Q: What does transition-state theory on r2SCAN+rVV10 give for the reaction O-H* + Ru(dmpd)2 → O-Ru(dmpd)* + Hdmpd (Ru(dmpd)2 = bis(2,4-dimethylpentadienyl)ruthenium) at a full inhibitor layer of acetic acid (bound by AcOH + OH* → C2H3O2* + H2O; 0.7 per nm²) on methylated amorphous SiO2 with 2.8 Si-CH3/nm² and 1.4 OH/nm² (model of SiOCH) (A = 1.45 nm², P = 10 Pa) (remark: not checked against measurements; a higher saddle may lie on the way; from a constrained structure, not a true saddle; one patch of a glass that a learned potential made; the slab may have a lower form; the true top may be higher; with estimated vibrations)?
A: The Arrhenius activation energy of the reaction from the adsorbed state at 250 °C is 2.60 eV, the log₁₀ of the Arrhenius prefactor for the surface reaction starting from the adsorbed state, in s⁻¹, at 250 °C is 14.4, the log10 of the rate constant from the adsorbed state in s⁻¹ at 250 °C is -10.6, the log k_b (base 10, backward reaction, s⁻¹) at 250 °C is 10.9 and the log10 γ (γ = reaction probability per collision) at 250 °C is -24.7.